compound, symmetry, functional, result
RbYb(SO4)2, P2/c, r²SCAN, total magnetic moment per atom 0.08 μB per atom
FeNi, "Pnma, #62", r²SCAN, DOS at E_F 0.74 per eV per atom
La₄GaTe₃, "P2/c, #13", HSE, calculated band gap including spin-orbit coupling 0.00 eV
C₁₅H₁₀BF₂NO, "P1̄, #2", r2SCAN+rVV10, number of electrons in occupied 2p states per C atom 2.8; occupied C 2p band center relative to the valence band maximum -5.05 eV; number of electrons in occupied 1s states per H atom 0.7; occupied H 1s band center relative to the valence band maximum -5.98 eV; number of electrons in occupied 2p states per B atom 1.0; occupied B 2p band center relative to the valence band maximum -7.27 eV
rock-salt rhodium monohydride, -, r²SCAN, real part ε_1 of the complex permittivity for 633 nm light -13; absorptive part ε_2 of the complex permittivity for 633 nm light 20
V₃Ni₄P₄, "Pm, #6", r²SCAN, ΔH_f -0.77 eV atom⁻¹
Fe4Ni3, P6/mmm, r²SCAN, C11 372 GPa; C12 112 GPa; C13 81.1 GPa; C33 391 GPa; C44 70.8 GPa
VCr₅Ga₂, "P4̄m2, #115", r²SCAN, electric field gradient V_zz at V 2.58 ×10²¹ V/m²; quadrupole asymmetry parameter for vanadium 0.00; magnitude of the V quadrupole coupling constant 3.24 MHz; maximum vanadium nuclear quadrupole resonance (NQR) frequency 0.695 MHz; electric field gradient V_zz at Ga -0.32 ×10²¹ V/m²; quadrupole asymmetry parameter for gallium 0.85
RuIr5Ga6, Immm, r²SCAN, average Bader volume of Ru 15.8 Å^3; average Bader volume of Ir 18.0 Å^3; average Bader volume of Ga 9.8 Å^3
Y8PdGa2, C2/m, r²SCAN, DOS at E_F 0.75 per eV per atom
AcAg₅S₄, "P1̄, #2", r²SCAN, occupied S 3p band center relative to the valence band maximum -3.04 eV
Ag₆ZnSb, "P4/mmm, #123", r²SCAN, K_0 93 GPa